Mg4Rh5Ge [P4/mmm] was studied in DFT-HSE06, where its density of states within about 0.2 eV of the Fermi level equals 0.281 states/eV per atom. Within DFT (LDA), the (10-10) surface of Ti5Si [R32] (4.3 Å film) is found to have a density of states within about 0.2 eV of the Fermi level of 1.309 states/eV per atom. Within MACE-MPA-0 (machine-learned potential), monoclinic AuFeSb₄ [P2₁/c] is found to have a shear modulus (Hill average) of 24.71 GPa, a Young's modulus (Hill average) of 65.63 GPa, a Poisson's ratio (Hill average) of 0.328, a longitudinal speed of sound in a polycrystal of 3.284 km/s, a transverse speed of sound in a polycrystal of 1.662 km/s and an elastic Debye temperature of 195.4 K. orthorhombic AuLaSiZn₂ [Imm2] was studied in SevenNet-0 (machine-learned potential) (remark: without LO-TO splitting), where its highest zone-center phonon frequency equals 267 cm-1.